| Formula | Space group | System | Method | Remark | Result |
|---|---|---|---|---|---|
| AlNi | Pm3̄m, cubic | bromine trapped by the nickel vacancy, 8 Al and 6 Ni around the bromine atom | r2SCAN | not checked against measurements; the small cell strains the interstitial, raising its energy | binding energy of interstitial Br to the vacancy (positive if they attract, without zero-point energy) 3.91 eV; binding energy of interstitial Br to the vacancy (positive if they attract, with zero-point energy) 3.93 eV |
| AlCu | C2/m, monoclinic | disorder due to antisite defects, long-range atomic order 0.00, ordered limit 1, random limit 0 | r²SCAN on PBEsol geometries | the lattice partly rebuilt itself on relaxing; a cell changed shape, which a film might not allow; not fully relaxed | rough share of the projected density of states at the Fermi level (on Al) 28 %; rough share of the projected density of states at the Fermi level (on Cu) 72 % |
| gaseous ZnCl(NC4H8) | - | name: chloro(pyrrolidino)zinc | r²SCAN-D4//ωB97X-D3(BJ) | not checked against measurements | vertical ionization energy 7.78 eV; adiabatic ionization energy 7.37 eV; adiabatic electron affinity 0.72 eV; anion vertical detachment energy 1.94 eV |
| bare Ir(111) | - | C atom (bonded to 2 F, and to 2 Ir of the surface) of intact adsorbed CF2, coverage 0.98 per nm² | RPBE ΔSCF on r²SCAN+rVV10 geometries | its lab check passed, but had no case like this | core-level C 1s binding energy (from the Fermi level, calibrated to one measured line) 287.10 eV |
| bismuth ad-atom on a free-standing GaS sheet one layer thick | - | - | r²SCAN+rVV10 + spin-orbit coupling | its spin or shape changed in this method; such values missed their lab check | transition level above valence band (+2/+1) -1.02 eV; transition level below conduction band (+2/+1) 3.82 eV; transition level relative to the vacuum level (+2/+1) -7.51 eV; transition level above valence band (+1/0) 1.04 eV; transition level below conduction band (+1/0) 1.76 eV; transition level relative to the vacuum level (+1/0) -5.45 eV |
| freestanding (112̄0)-oriented film of wurtzite GaN (P63mc, 3 cation layers thick) | - | unpassivated | r²SCAN on r²SCAN+rVV10 geometries | not checked against measurements | surface energy (mean of both faces) 2.05 J/m2; energy relative to the bulk wurtzite (P63mc) phase 1221.0 meV per cation; magnitude of the difference between its faces' vacuum levels 0.00 eV |
| compacted SiO₂ glass | - | one triplet O2 molecule, in the ring of 9 Si and 9 O atoms forming one cell's bottleneck, centred 2.08 Å from the nearest atom of the undisturbed network, closest approach 2.34 Å (O to O) | r²SCAN+rVV10 | the glass is a bond-switching model; the search can miss sites where the gas takes an electron or reacts; a lower path may be missing | length of the hop over the barrier 8.1 Å; largest net move of an atom of the glass in the hop over the barrier 0.6 Å; barrier of that single hop from its shallower side (at coarser settings) 0.69 eV; barrier of that single hop from its deeper side (at coarser settings) 1.57 eV |
| H_i point defect near the interface of a-HfO₂ on a-InGaZnO₄ | - | depth of 1.0 Å in amorphous InGaZnO₄ from interface 2, 1 O neighbor(s) in charge state +1, 1 Hf and 2 Zn neighbor(s) in charge state -1 | r2SCAN | one site in one model; shallow levels aren't counted | stable charge across the gap of amorphous InGaZnO4 1 e |
| amorphous oxide of In and Ga in the atomic ratio 3:1 | - | O atom (bonded to 2 In and 1 Ga at 1.85 to 2.12 Å), no defects, quench #2 | r2SCAN | such values missed their lab check; a learned potential made the glass | quadrupole coupling C_Q of ¹⁷O 4.51 MHz; field-gradient asymmetry η 0.10 |
| one Nb atom on free-standing monolayer h-BN with a single B vacancy whose 3 rim atoms are replaced by O | - | - | r²SCAN+rVV10 | not checked against measurements; a trap on the path costs more to leave; assumes that the spin changes freely | barrier to pass through the sheet from where it lands 1.53 eV |
| gas-phase reaction WEtF5 → WF5 + Et | - | - | a collision-limit estimate on ωB97M-V//PBE0-D3(BJ) | not checked against measurements | log10 of an upper bound on the high-pressure rate constant in s⁻¹ (200 °C) 0.3; log10 of an upper bound on the high-pressure rate constant in s⁻¹ (300 °C) 3.8; log10 of an upper bound on the high-pressure rate constant in s⁻¹ (400 °C) 6.2 |
| the gas-phase dissociative electron attachment e⁻ + In(O)H → InH⁻ + O | - | - | CCSD(T)//ωB97X-D3(BJ) | not checked against measurements | thermochemical threshold energy at 0 K 3.12 eV |
| thermal ALD of CoSi on Co/Si-terminated CoSi(100) from Co(Me-amd)2, then SiHCl3, then H2 | - | doses: 10 Pa for 2 s then 100 Pa for 10 s then 100 Pa for 10 s, with 5 s purges, Me-amd: N,N'-dimethylacetamidinate | a mean-field microkinetic model on r²SCAN+rVV10//rev-vdW-DF2 (worse than guessing on published processes) | this model missed its lab check; growth from the precursor alone may be false; the precursor already loosens a ligand as it lands; the model has no sink for the precursor's carbon, so any that stays limits growth; the precursor may be bound too weakly, as this method favours another spin; the slab's lower magnetic state isn't used; unlimited, CVD-like growth from an endless supply of gas, off the film's composition, with solid C favoured | net Co growth per cycle (300 °C) 310 atoms/nm²; net Si growth per cycle (300 °C) 68 atoms/nm²; net Co growth per cycle (400 °C) 5100 atoms/nm²; net Si growth per cycle (400 °C) 560 atoms/nm² |
| gas-phase dissociative electron attachment e⁻ + GaMe3(NH3) → GaMe3⁻ + NH3 | - | - | r²SCAN-D4//ωB97X-D3(BJ) | not checked against measurements | thermochemical threshold energy at 0 K 0.74 eV |
| amorphous In-Zn oxide (In:Zn = 1:1) | - | In atom (bonded to 6 O; 2.91 Å from the defect) at interstitial H (charge +1; as a hydroxyl; nearest metals In at 2.3 Å, Zn at 2.5 Å, In at 2.6 Å, In at 2.6 Å and In at 2.9 Å) | r2SCAN | such values missed their lab check, which had only other elements; a learned potential made the glass | quadrupole coupling C_Q of ¹¹⁵In 192 MHz; field-gradient asymmetry η 0.10 |
| dissociation of adsorbed HCl into adsorbed Cl and H on Ru(0001) | - | - | RPBE//rev-vdW-DF2 | no saddle was found on the path; the reactant is unbound in this method, so this means little; the top lies below the separated reactants or products | energy of the proposed path's top above the adsorbed reactant -0.08 eV |